diffusion of the pair of substitutional Cu and a vacancy on Si sites along the Σ11 (113)[1-10] symmetric tilt grain boundary in fluorite CoSi2 by DFT-PBEsol (remark: not checked against measurements) → defect segregation energy, E_seg, from the CoSi₂ bulk to the boundary (negative for attraction) -3.01 eV
diffusion of the Si vacancy along the coincidence interface of Si-terminated CoSi2(111) with Ta-terminated WC-type TaN(0001), matched at 7:12 surface cells, rotated by 10.9°, TaN strained by -2.2% and -2.2% by DFT-PBEsol (remark: the same calculation in r2SCAN missed its lab check; an idealized interface; may depend on the cell's width) → defect segregation energy, E_seg, from the CoSi₂ bulk to the boundary (negative for attraction) -1.57 eV